Computed values

Compound	Functional	Penetration of EF into the bands of the slab [eV]	log10 of the n-type specific contact resistivity [Ω cm²]	log₁₀ ρc (p-type) [Ω cm²]
NiSi2 on Si, type A, Pt first, doped to 3 × 10²⁰ cm⁻³	VASP (PBE)	0.00	-8.99	-8.99